Compound  Symmetry  System  Functional  N(E) within ~0.2 eV of EF [states/eV per atom]
GeSi₃Ti₃Zr  Pm  +3.6% [100]/[010] shear strain  vdW-DF3-opt1  0.397